{"formula": "Sc₃Ta₃Al₂N₂", "sg": "Amm2, No. 38", "case": "under uniaxial strain of +2% in the [100] direction", "xc": "MACE-MPA-0 (machine-learned potential)", "E_strain [meV atom⁻¹]": 2.873, "uniaxial stress (+ tensile, − compressive) [GPa]": 2.910}
{"formula": "Pd₂GeSi", "sg": "Pmn2₁, No. 31", "case": "+3% strain along the [010] axis, no transverse cell relaxation", "xc": "DFT-PBE", "calculated band-gap energy [eV]": 0.0}
{"formula": "Zn₂SeTe", "sg": "P4̄m2, No. 115", "case": "under uniaxial strain of -1% in the [110] direction", "xc": "DFT-PBE", "lattice parameter along the a axis [Å]": 4.208, "length of lattice vector c [Å]": 5.967, "density [g/cm3]": 5.302, "⟨dNN⟩ [Å]": 2.550, "shortest Te nearest-neighbour distance [Å]": 2.641, "d_max from Te to its first coordination shell [Å]": 2.641}
{"formula": "TaNbAsP", "sg": "Imm2, No. 44", "case": "(010) plane strained biaxially by +1.5%", "xc": "DFT-PBEsol", "mean Fermi speed [10⁵ m/s]": 3.318, "E_strain [meV atom⁻¹]": 6.050, "half-trace of the in-plane stress tensor (compression negative) [GPa]": 4.007}
{"formula": "MgHf₂O₅", "sg": "Cmcm, No. 63", "xc": "DFT (r2SCAN)", "remark": "doubtful", "electron effective mass m* [m_e]": 0.50}
{"formula": "CoZnO2", "sg": "R-3m", "case": "started as C2/m", "xc": "SevenNet-l3i5 (machine-learned potential)", "cell volume per atom [Å3/atom]": 10}
{"formula": "NaLi3H8N4", "sg": "C2", "xc": "DFT-PBE", "hole effective mass (harmonic mean over directions) [m_e]": 2.865}
{"formula": "Sc2In2AlN5", "sg": "C2/m", "case": "+1.5% uniaxial strain along [010]", "xc": "CHGNet 0.3.0 (machine-learned potential)", "E_strain [meV atom⁻¹]": 1.339, "uniaxial stress (+ tensile, − compressive) [GPa]": 2.214}